Calculated properties

* In-Ga-O in the amorphous phase (In:Ga at. ratio 1:1), In atom (bonded to 6 O; 3.05 Å from the defect) at interstitial H (charge -1; as a hydroxyl; nearest metals In at 2.4 Å, In at 2.5 Å, Ga at 2.8 Å, In at 2.9 Å and In at 3.0 Å): r2SCAN meta-GGA (remark: such values missed their lab check, which had only other elements; a learned potential made the glass; it may ionize in a larger cell; metals trap two of the electrons, and in HSE06 such forms are almost never as stable as charge +1; includes a lasting rearrangement of the glass) ¹¹⁵In nuclear quadrupole coupling constant (C_Q) -172 MHz, EFG asymmetry parameter η 0.73
* amorphous InGaZnO4 of low density (5.53 g/cm³), In atom (bonded to 4 O; to 5 O without the defect; 2.06 Å from the defect) at an O vacancy (charge +2; the missing O was bonded to 1 In and 2 Ga; nearest metals In at 2.1 Å, Ga at 2.6 Å, Ga at 2.6 Å, In at 3.3 Å and Zn at 3.4 Å): HSE06 on r2SCAN geometries (remark: such values missed their lab check, which had only other elements; a learned potential made the glass; the sign means little, as η is near 1) ¹¹⁵In nuclear quadrupole coupling constant (C_Q) -451 MHz